trigonal KNaTeBr₆ (space group P312), neutral interstitial Li, 27-site supercell, all Δμ = 0 relative to the elemental phases
functional: SCAN
remark: doubtful: it includes the strain energy of another functional's geometry
defect formation enthalpy ΔH_f: -1.48 eV

orthorhombic Co₃Rh₂NiAl₆ (space group Immm)
functional: PET-OMat-S (machine-learned potential)
mean atomic volume: 12.4 Å³/atom

PuCo2 (space group Fd-3m), Ru substituting for Co, 25% Ru
functional: mBEEF
remark: doubtful
density of states within about 0.4 eV of the Fermi energy: 1.906 states/eV per atom
spin polarization near E_F: 76.80 %
net spin magnetic moment per cell: 6.1 μB
maximum local spin moment: 5.416 μB

orthorhombic Pt₂Al (space group Pnma)
functional: N12
density of states within about 0.4 eV of the Fermi energy: 0.357 states/eV per atom

cubic W₃Sn (space group Pm3̄n)
functional: r2SCAN-L
heat of formation: 0.40 eV per atom

hexagonal Hf₄SnC₂Se (space group P6̄m2), (112̄0) slab, 8.4 Å thick film
functional: r2SCAN
density of states within about 0.2 eV of the Fermi energy: 0.412 states/eV per atom

Cd4Sn2Se3S5 (space group Pm)
functional: PBEsol
heat of formation: -0.47 eV per atom

tetragonal InSn₃Te₄ (space group P4/mmm), neutral vacancy on the In sublattice, 32-site supercell, all Δμ = 0 relative to the elemental phases
functional: HSE06
remark: doubtful: it includes the strain energy of another functional's geometry
defect formation enthalpy ΔH_f: 0.24 eV

rhombohedral Nb₃V₃IrAu (space group R3)
functional: PET-OMat-S (machine-learned potential)
heat of formation: -0.21 eV per atom

hexagonal Mg₂Cu₃Zn (space group P6₃/mmc), neutral antisite Mg on the Zn sublattice, simulation box of 36 atoms
functional: LDA
density of states within about 0.4 eV of the Fermi energy: 0.328 states/eV per atom

La5Si2Sb (space group Fmmm), Ga substituting for Si, 1 in 8
functional: LDA
density of states within about 0.4 eV of the Fermi energy: 1.127 states/eV per atom

cubic TiWMoAl (space group F4̄3m), (110) slab, 6.6 Å thick film
functional: HSE06
calculated band gap E_g: 0.00 eV